Ba1 Cl3 Cs1 (space group #127), lattice fixed to that of CsSrCl3 / DFT (LDA) / calculated lowest direct bandgap: 4.894 eV